Calculated properties

Within PBEsol, tetragonal P2Rh2Sr in I4/mmm (r2SCAN-optimized geometry) is found to have a resistivity–mean free path product for transport along a, constant-λ approximation of 12.9 ×10⁻¹⁶ Ω m², a ρ₀λ product along c (constant mean free path approximation) of 16.0 ×10⁻¹⁶ Ω m² and a ρλ product (constant mean free path, from the direction-averaged conductivity) of 13.8 ×10⁻¹⁶ Ω m².